DFT results

- Si3C in P3m1, neutral silicon-site vacancy (V_Si) (site 8 of 9), C-rich case, periodic cell with 36 atoms: PBEsol formation energy -0.8 eV
- thallium gallium diselenide (TlGaSe2) in P-6m2, neutral hydrogen at an interstitial site (H_i), supercell size: 32 atoms, reference: pure elements: PBE+D3(BJ) (remark: doubtful) formation energy 0.5 eV